First-principles data

crystal	space group	theory	ΔH_mix relative to HgTe (F-43m) and CdTe (F-43m) [meV per atom]
CdHg3Te4	P-43m, cubic	DFT-PBEsol	3.265